Simulation summary

We ran HSE06 on SrNp2F11 (space group Ibam) and found that its theoretical bandgap is 0.32 eV. When tetragonal Cu2SiTe4 (space group P-42m, #111) is calculated with HSE06, the theoretical bandgap is 0.00 eV.